Simulation summary

We ran r2SCAN on an O atom (bonded to 1 In and 2 Ga; 3.59 Å from the defect) at interstitial H (charge -1; as a hydroxyl; nearest metals Ga at 2.3 Å, Ga at 2.8 Å, Ga at 2.8 Å, Ga at 2.8 Å and Ga at 3.2 Å) in a-InGaO (In:Ga = 1:5) (remark: not checked against measurements; a learned potential made the glass; the structure isn't a minimum in HSE06; metals trap two of the electrons, and in HSE06 such forms are almost never as stable as charge +1; without the cell's charged background, about 0.2 eV higher per unit of positive charge; with the core hole its sign may differ) and found that its O 1s XPS binding energy shift (initial-state approximation) referenced to the mean of all O sites in the defect-free film is -0.69 eV and its defect-induced initial-state shift in the O 1s binding energy of the same atom is 0.05 eV.
When an O atom (bonded to 2 Ga and 1 Zn; 3.57 Å from the defect) at interstitial H (charge -1; as H on metal; nearest metals Ga at 1.7 Å, Zn at 1.7 Å, Ga at 3.0 Å, Ga at 3.1 Å and Ga at 3.2 Å) in a-GaZnO (Ga:Zn = 5:1) is calculated with r2SCAN (remark: not checked against measurements; a learned potential made the glass; usually not the lowest form at this charge; includes a lasting rearrangement of the glass; without the cell's charged background, about 0.2 eV higher per unit of positive charge; with the core hole its sign may differ), the O 1s XPS binding energy shift (initial-state approximation) referenced to the mean of all O sites in the defect-free film is -0.22 eV and the defect-induced initial-state shift in the O 1s binding energy of the same atom is -0.03 eV.
We ran r2SCAN on an O atom (bonded to 2 Ga and 1 Zn; 3.07 Å from the defect) (the higher in shift of 2 such) at an O vacancy (charge +2; the missing O was bonded to 2 Ga and 1 Zn; nearest metals Ga at 2.3 Å, Zn at 2.3 Å, Ga at 2.4 Å, Ga at 3.1 Å and Ga at 3.4 Å) in a-GaZnO (Ga:Zn = 2:1) (remark: not checked against measurements; a learned potential made the glass; without the cell's charged background, about 0.2 eV higher per unit of positive charge; with the core hole its sign may differ) and found that its O 1s XPS binding energy shift (initial-state approximation) referenced to the mean of all O sites in the defect-free film is 0.58 eV and its defect-induced initial-state shift in the O 1s binding energy of the same atom is 0.33 eV.
We ran r2SCAN on an O atom (bonded to 2 Ga and 1 Zn; 2.76 Å from the defect) at interstitial H (charge -1; as a hydroxyl; nearest metals Ga at 2.5 Å, Zn at 2.5 Å, Ga at 2.5 Å, Ga at 2.5 Å and Ga at 2.7 Å) in amorphous In-Ga-Zn-O (In:Ga:Zn = 1:4:1) (remark: not checked against measurements; a learned potential made the glass; metals trap two of the electrons, and in HSE06 such forms are almost never as stable as charge +1; includes a lasting rearrangement of the glass; without the cell's charged background, about 0.2 eV higher per unit of positive charge; with the core hole its sign may differ) and found that its O 1s XPS binding energy shift (initial-state approximation) referenced to the mean of all O sites in the defect-free film is -0.25 eV and its defect-induced initial-state shift in the O 1s binding energy of the same atom is 0.07 eV.
We ran r2SCAN on an O atom (bonded to 1 In and 2 Ga; to 2 In and 2 Ga without the defect; 3.09 Å from the defect) at an O vacancy (charge 0; the missing O was bonded to 3 In; nearest metals In at 1.4 Å, In at 2.1 Å, In at 2.2 Å, Ga at 3.1 Å and Zn at 3.3 Å) in amorphous In-Ga-Zn-O (In:Ga:Zn = 2:3:1) (remark: not checked against measurements; a learned potential made the glass; with the core hole its sign may differ) and found that its O 1s XPS binding energy shift (initial-state approximation) referenced to the mean of all O sites in the defect-free film is 0.49 eV and its defect-induced initial-state shift in the O 1s binding energy of the same atom is -0.10 eV.
When an O atom (bonded to 1 Ga and 2 Zn; 3.78 Å from the defect) at an O vacancy holding one H (charge +1; as H on metal; the missing O was bonded to 1 Ga and 3 Zn; nearest metals Ga at 1.8 Å, Zn at 2.0 Å, Zn at 2.3 Å, Zn at 3.1 Å and Ga at 3.4 Å) in a-GaZnO (Ga:Zn = 1:2) is calculated with r2SCAN (remark: not checked against measurements; a learned potential made the glass; includes a lasting rearrangement of the glass; without the cell's charged background, about 0.2 eV higher per unit of positive charge; with the core hole its sign may differ), the O 1s XPS binding energy shift (initial-state approximation) referenced to the mean of all O sites in the defect-free film is -0.09 eV and the defect-induced initial-state shift in the O 1s binding energy of the same atom is -0.01 eV.
We ran r2SCAN on an O atom (bonded to 1 Ga and 2 Zn; 3.40 Å from the defect) at interstitial H (charge +1; as a hydroxyl; nearest metals Ga at 2.4 Å, Zn at 2.6 Å, Zn at 2.9 Å, Ga at 3.2 Å and Zn at 3.2 Å) in a-GaZnO (Ga:Zn = 1:1) (remark: not checked against measurements; a learned potential made the glass; includes a lasting rearrangement of the glass; without the cell's charged background, about 0.2 eV higher per unit of positive charge; with the core hole its sign may differ) and found that its O 1s XPS binding energy shift (initial-state approximation) referenced to the mean of all O sites in the defect-free film is -0.37 eV and its defect-induced initial-state shift in the O 1s binding energy of the same atom is 0.10 eV.
We ran r2SCAN on an O atom (bonded to 3 In and 1 Zn; 2.85 Å from the defect) at an O vacancy holding one H (charge -1; as H on metal; the missing O was bonded to 4 In; nearest metals In at 1.9 Å, In at 2.0 Å, In at 2.3 Å, In at 2.9 Å and Zn at 3.7 Å) in amorphous In-Zn oxide (In:Zn = 5:1) (remark: not checked against measurements; a learned potential made the glass; it may ionize in a larger cell; metals trap two of the electrons, and in HSE06 such forms are almost never as stable as charge +1; without the cell's charged background, about 0.2 eV higher per unit of positive charge; with the core hole its sign may differ) and found that its O 1s XPS binding energy shift (initial-state approximation) referenced to the mean of all O sites in the defect-free film is 0.04 eV and its defect-induced initial-state shift in the O 1s binding energy of the same atom is 0.17 eV.
When an O atom (bonded to 3 In and 1 Ga; 3.92 Å from the defect) at interstitial H (charge +1; as a hydroxyl; nearest metals In at 2.6 Å, In at 2.8 Å, In at 2.8 Å, Ga at 3.3 Å and In at 3.6 Å) in a-InGaO (In:Ga = 2:1) is calculated with r2SCAN (remark: not checked against measurements; a learned potential made the glass; without the cell's charged background, about 0.2 eV higher per unit of positive charge; with the core hole its sign may differ), the O 1s XPS binding energy shift (initial-state approximation) referenced to the mean of all O sites in the defect-free film is 0.02 eV and the defect-induced initial-state shift in the O 1s binding energy of the same atom is 0.04 eV.
When an O atom (bonded to 3 In; 3.34 Å from the defect) at interstitial H (charge +1; as a hydroxyl; nearest metals Ga at 2.5 Å, In at 2.7 Å, Zn at 2.8 Å, Ga at 3.1 Å and In at 3.1 Å) in amorphous In-Ga-Zn-O (In:Ga:Zn = 3:2:1) is calculated with r2SCAN (remark: not checked against measurements; a learned potential made the glass; includes a lasting rearrangement of the glass; without the cell's charged background, about 0.2 eV higher per unit of positive charge; with the core hole its sign may differ), the O 1s XPS binding energy shift (initial-state approximation) referenced to the mean of all O sites in the defect-free film is 0.10 eV and the defect-induced initial-state shift in the O 1s binding energy of the same atom is 0.13 eV.